{"formula": "Ir12 Lu11 Sr1", "sg": "Cmmm", "xc": "r²SCAN", "density [g/cm³]": 15.85, "energy above competing phases [meV/atom]": 45, "cohesive energy [eV/atom]": 6.54, "states at Fermi level [per eV per atom]": 0.24}
{"formula": "Co5 Ir3 P4", "sg": "P-42m", "xc": "r²SCAN", "density [g/cm³]": 11.06, "energy above competing phases [meV/atom]": 48, "cohesive energy [eV/atom]": 5.30, "states at Fermi level [per eV per atom]": 0.37}
{"formula": "Cu1 P1 S4 Sr1", "sg": "Cc", "xc": "r²SCAN", "volume [Å³ per atom]": 22}
{"formula": "SrCa2YNi8", "sg": "R3m", "xc": "r²SCAN", "volume [Å³ per atom]": 15}
{"formula": "Li5 N3 Ti1", "sg": "C2/m", "xc": "HSE", "calculated least direct gap [eV]": 2.74}
{"formula": "Ce1 Co1 Si1", "sg": "P4/nmm", "xc": "GGA-PBE", "volume [Å³ per atom]": 18}
{"formula": "As1 Au1 Ba1", "sg": "P6_3/mmc", "xc": "r2SCAN+rVV10", "formation energy [eV per atom]": -1.1}
{"formula": "hafnium disilicide(110)", "sg": "Cmmm", "xc": "r²SCAN", "surface energy [J/m²]": 1.4}
{"formula": "B2 ScMg", "xc": "r²SCAN", "remark": "the magnetic order is undecided", "net magnetic moment [μB per atom]": 0.0}
{"formula": "H1 K1 S1 Si1", "sg": "P2_1/m", "xc": "r2SCAN+rVV10", "hole mass in the heaviest direction [mₑ]": 8.14, "density-of-states mass of the holes [mₑ]": 1.47, "holes' distance to the next band at their edge [eV]": 1.37, "holes' least distance to the next band, among the states near their edge [eV]": 1.21}
{"formula": "TiN: the TiN(001) surface with 1 Hf, 1 N and 2 H added, structure 2adc39", "xc": "r²SCAN", "energy from the start [eV]": -5.81}
{"formula": "Ba1 Rh1 Ti1", "sg": "P4/nmm", "xc": "r²SCAN", "volume [Å³ per atom]": 30}